DFT results

With r2SCAN on HSE06 geometries, we obtain for a vacancy–vacancy defect pair (V_C–V_Si) in 3C-silicon carbide (F-43m) (3C polytype, charge -1, spin 1/2, about Cs symmetry, nucleus: C with 4 Si at 1.88 to 1.91 Å, 2.94 Å from the atom with the most spin) (remark: in a test radical the isotropic part was over 25% off the all-electron value) an isotropic HFCC for ¹³C of 16.9 MHz and a dipolar ¹³C hyperfine coupling constant T (A∥ = a_iso + 2T) of 3.48 MHz.